Calculated properties

* Ta₂Ti (P6₃/mmc, hexagonal): r2SCAN (remark: doubtful: the cell and its end members may not have kept one structure) energy of mixing from Ti and Ta in the P6/mmm structure 6.396 meV/atom
* Ta5Ti (P-6m2): vdW-DF2 (remark: doubtful: it includes the strain energy of another functional's geometry) energy of mixing from Ti and Ta in the P6/mmm structure -1.426 meV/atom